First-principles data

crystal, symmetry, case, functional, result
CoNiIr4Si4, "P-3m1, trigonal", superlattice with 1/1 periodicity, AM05, formation energy -0.64 eV/atom
YAgSi, "P63/mmc, hexagonal", -, AM05, computed band gap 0.00 eV